| Formula | Symmetry | Case | Theory | Remark | Maximum zone-center phonon frequency (no LO-TO splitting) [cm-1] |
|---|---|---|---|---|---|
| Sc$_{2}$Pt$_{9}$Ga | P4/mmm | - | HSE06 | without LO-TO splitting | 257 |
| Co$_{3}$PdNi$_{4}$ | Cm | - | EAM (force field) | without LO-TO splitting | 305 |
| rock-salt YAs | - | same cell size and shape as NpAs | r2SCAN | without LO-TO splitting | 165 |
| Cd$_{5}$MgTe$_{5}$S | Cm | - | PET-OMat-S+D3(BJ) (machine-learned potential) | without LO-TO splitting | 265 |